DFT results

amorphous InGaZnO4 (cooled at 270 K/ps), metal with the most spin at interstitial H (charge 0; with a neutral H atom or a hole on O)
functional: r²SCAN
remark: a learned potential made the glass; the isotropic part lacks core polarization; such forms are almost never the stable ones; some sites aren't minima in HSE06; most sites ionize in HSE06
isotropic ⁶⁷Zn hyperfine coupling (mean over 8 sites where that is Zn): -33.0 MHz
isotropic ⁶⁷Zn hyperfine coupling (lowest of 8 sites where that is Zn): -64.0 MHz
isotropic ⁶⁷Zn hyperfine coupling (highest of 8 sites where that is Zn): 1.0 MHz
scatter (1σ) of the isotropic ⁶⁷Zn hyperfine coupling (over 8 sites where that is Zn): 26 MHz